Simulation summary

When ThOsH6 in R-3m is calculated with GGA-PBEsol, the bulk elastic modulus is 111 GPa.